DFT results

With r²SCAN, we obtain for the (02-21) surface plane of Zr3Pd4 (space group R-3) an E_vac − EF of 3.67 eV.

Calculations on the (30-31) surface plane of ordered Hf0.25Ti0.75 (space group P63/mmc) with PBEsol yield an E_vac − EF of 3.95 eV.

With r²SCAN, we obtain for the (1 1 -2) surface plane of YZrNi2 (space group P21/m) (spin-restricted) an E_vac − EF of 3.62 eV.

With r2SCAN+rVV10, we obtain for the (10-14) surface plane of Sn4Sb2P (space group R-3m) an E_vac − EF of 4.31 eV.

With r²SCAN, we obtain for the (1 1 0) surface plane of half-Heusler LiGaSn (space group F-43m) an E_vac − EF of 4.19 eV.

With r²SCAN, we obtain for the (4 0 1) surface plane of Fe2Co5 (space group C2/m) an E_vac − EF of 4.84 eV.

Calculations on the (2 1 1) surface plane of CuAl2-type Ta2Ni (spin-restricted) with r²SCAN yield an E_vac − EF of 4.45 eV.

Calculations on the (0001) surface plane of YGaI (space group P-3m1) with r2SCAN+rVV10 yield an E_vac − EF of 4.16 eV.